- Al(CH2CHCH2)(CH3)(a) → Al(CH3)(a) + CH2CHCH2(a) at the Al-terminated NiAl(100) surface: rev-vdW-DF2 d(Al–C) at the transition state for the bond being cleaved 2.44 Å, ν_imag of the transition state (magnitude, slab frozen) 96 cm⁻¹, ZPVE correction to the forward barrier height -0.02 eV